DFT results

bare W(110), reaction MoCl5 → MoCl4* + Cl* at a full inhibitor layer of pentanenitrile (bound by BuCN → C5H8N* + ½ H2; 2.7 per nm²), 1.48 nm² cell
functional: optB88-vdW//r²SCAN+rVV10
remark: not checked against measurements; an unconfirmed saddle; the inhibitors move aside, over an unknown barrier
ETS − E(separated reactants): -1.29 eV
ETS − EIS, with the adsorbed state as initial state (IS): 0.46 eV
ETS(inhibited) − ETS(uninhibited), each at its best site: 4.71 eV

amorphous Al2O3 with 7.2 OH per nm², reaction [C2H5O]* + Mo(CO)6 → [C2H5O]Mo(CO)5* + CO at a full inhibitor layer of ethanol (bound by EtOH + OH* → C2H5O* + H2O; 5.4 per nm²), 1.11 nm² cell
functional: r²SCAN+rVV10
remark: not checked against measurements; one patch of a glass that a learned potential made; the slab has a lower form
ETS − E(separated reactants): 1.12 eV
ETS − EIS, with the adsorbed state as initial state (IS): 1.71 eV
E(adsorbed products) − E(separated reactants): 1.07 eV
E(separated products) − E(separated reactants): 1.08 eV

a-SiO₂ with an OH site density of 4.1 sites/nm², reaction Mo(CO)6 → Mo(CO)5* + CO at a full inhibitor layer of 1,2,4-triazole (bound by triazole + OH* → C2H2N3* + H2O; 3.4 per nm²), less one molecule per cell,, lateral cell area: 1.45 nm²
functional: ωB97M-V//r²SCAN+rVV10
remark: not checked against measurements; one patch of a glass that a learned potential made; the slab has a lower form
ETS − E(separated reactants): 0.90 eV
ETS − EIS, with the adsorbed state as initial state (IS): 1.65 eV
ETS(inhibited) − ETS(uninhibited), each at its best site: 0.68 eV
E(adsorbed products) − E(separated reactants): 0.42 eV
E(separated products) − E(separated reactants): 0.77 eV

clean (100)-oriented TiN surface, reaction MoCl5 → MoCl4* + Cl* at a full inhibitor layer of pyridine (bound by pyridine → C5H4N* + ½ H2; 4.5 per nm²), lateral cell area: 1.78 nm²
functional: optB88-vdW//r²SCAN+rVV10
remark: not checked against measurements; from a constrained structure, not a true saddle; the top may be a constrained point on the way into the layer
ETS − E(separated reactants): -1.65 eV
ETS(inhibited) − ETS(uninhibited), each at its best site: 3.41 eV